{"formula": "Mg₂NiGa₈", "sg": "P4/mmm", "xc": "HISS", "average DOS within approximately ±0.4 eV of the Fermi level [states/eV per atom]": 0.290}
{"formula": "Ba₄Pd₃Cu", "sg": "Pmm2", "xc": "HSE12", "average DOS within approximately ±0.4 eV of the Fermi level [states/eV per atom]": 0.387}
{"formula": "Sc₃Au₃ZnSn₂", "sg": "Amm2", "xc": "optB88-vdW", "average DOS within approximately ±0.4 eV of the Fermi level [states/eV per atom]": 0.455}
{"formula": "UPdSb₂", "sg": "P4/nmm", "case": "neutral Pdᵢ, supercell size: 32 atoms", "xc": "DFT-PBEsol", "average DOS within approximately ±0.4 eV of the Fermi level [states/eV per atom]": 1.781, "DOS spin polarization near EF [%]": 0.24, "net magnetic moment of the simulation cell (spin only) [μ_B]": 0.403, "maximum local spin moment [μ_B]": 2.054}
{"formula": "YPd₂Al", "sg": "P6₃/mmc", "case": "Cd_Al, 1/8 substitution", "xc": "DFT-HSE06", "average DOS within approximately ±0.4 eV of the Fermi level [states/eV per atom]": 0.465}
{"formula": "Y₂Ir₄CoSi₃", "sg": "P4̄m2", "xc": "r2SCAN+rVV10", "average DOS within approximately ±0.4 eV of the Fermi level [states/eV per atom]": 0.461, "DOS spin polarization near EF [%]": -3.03, "maximum local spin moment [μ_B]": 2.015}
{"formula": "CaMg₈Al₄", "sg": "C2/m", "case": "neutral Mgᵢ, supercell size: 26 atoms", "xc": "HSE12s", "average DOS within approximately ±0.4 eV of the Fermi level [states/eV per atom]": 0.345}
{"formula": "Nb₂CoAl₃", "sg": "P6₃/mmc", "xc": "DFT-r2SCAN", "average DOS within approximately ±0.4 eV of the Fermi level [states/eV per atom]": 0.662}
{"formula": "V₂Ir₉Ni", "sg": "P4/mmm", "case": "neutral Vac_Ni, supercell size: 48 atoms", "xc": "DFT-r2SCAN", "average DOS within approximately ±0.4 eV of the Fermi level [states/eV per atom]": 0.838}
{"formula": "δ-MoN", "sg": "P63mc", "case": "Al substituting for Mo (site 1 of 2), 1 in 16", "xc": "DFT-PBEsol", "average DOS within approximately ±0.4 eV of the Fermi level [states/eV per atom]": 0.443}
{"formula": "ScAg₂Sb", "sg": "P4/mmm", "case": "Hf_Sc, 1/8 substitution", "xc": "DFT-HSE06", "average DOS within approximately ±0.4 eV of the Fermi level [states/eV per atom]": 0.233}
{"formula": "MnFe₃Ni₃", "sg": "R3m", "xc": "DFT-PBEsol", "remark": "doubtful", "average DOS within approximately ±0.4 eV of the Fermi level [states/eV per atom]": 1.405, "DOS spin polarization near EF [%]": -21.54, "maximum local spin moment [μ_B]": 2.109}
{"formula": "D019 WCo₃", "sg": "P6₃/mmc", "case": "Au_Co, 1/18 substitution", "xc": "HISS", "average DOS within approximately ±0.4 eV of the Fermi level [states/eV per atom]": 0.432, "DOS spin polarization near EF [%]": 28.04, "net magnetic moment of the simulation cell (spin only) [μ_B]": 24.56, "maximum local spin moment [μ_B]": 1.855}
{"formula": "Zr₄PtAg", "sg": "P4/mmm", "case": "neutral Pt_Ag, supercell size: 24 atoms", "xc": "WC", "average DOS within approximately ±0.4 eV of the Fermi level [states/eV per atom]": 0.693}
{"formula": "B11 TiAu", "case": "Pd_Au, 1/16 substitution", "xc": "DFT-r2SCAN", "average DOS within approximately ±0.4 eV of the Fermi level [states/eV per atom]": 0.547}
{"formula": "Y₆Si₂AsTe₃", "sg": "P1̄", "xc": "DFT-HSE06", "average DOS within approximately ±0.4 eV of the Fermi level [states/eV per atom]": 0.193}
{"formula": "Nb₄PdPt₅", "sg": "Cmmm", "xc": "DFT-PBEsol", "average DOS within approximately ±0.4 eV of the Fermi level [states/eV per atom]": 0.639, "ΔE_mix vs. I4/mmm Nb₂Pt₃ and I4/mmm Nb₂Pd₃ [meV per atom]": 20.29}
{"formula": "BaCaZn₂Ge₂", "sg": "P3̄m1", "case": "neutral V_Zn, supercell size: 24 atoms", "xc": "DFT-r2SCAN", "average DOS within approximately ±0.4 eV of the Fermi level [states/eV per atom]": 0.270}
{"formula": "Fe6InGaB", "sg": "P-6", "xc": "DFT-HSE06", "average DOS within approximately ±0.4 eV of the Fermi level [states/eV per atom]": 0.257, "DOS spin polarization near EF [%]": -10.54, "maximum local spin moment [μ_B]": 3.053, "ΔE_mix vs. P6̄2m Fe₆Ga₂B and P6̄2m Fe₆In₂B [meV per atom]": 18.50}
{"formula": "SrCo₃Rh₂P₂", "sg": "Cm", "xc": "DFT-HSE06", "average DOS within approximately ±0.4 eV of the Fermi level [states/eV per atom]": 0.396, "ΔE_mix vs. Immm SrRh₅P₂ and Immm SrCo₅P₂ [meV per atom]": -1.877}
{"formula": "Cu3Au-type TaIr₃", "xc": "TM", "average DOS within approximately ±0.4 eV of the Fermi level [states/eV per atom]": 0.389}
{"formula": "FeCo7Pd4", "sg": "P3m1", "xc": "OFR2", "average DOS within approximately ±0.4 eV of the Fermi level [states/eV per atom]": 0.894, "DOS spin polarization near EF [%]": -59.78, "maximum local spin moment [μ_B]": 2.659}
{"formula": "Ti₆GeSi₂", "sg": "P31m", "case": "neutral V_Ti (4-fold site), supercell size: 54 atoms", "xc": "DFT-HSE06", "average DOS within approximately ±0.4 eV of the Fermi level [states/eV per atom]": 0.483}
{"formula": "TiMo₆Al", "sg": "C2/m", "case": "neutral V_Mo (next to 3 Al, 10 Mo and 1 Ti), supercell size: 24 atoms", "xc": "DFT-HSE06", "average DOS within approximately ±0.4 eV of the Fermi level [states/eV per atom]": 0.596}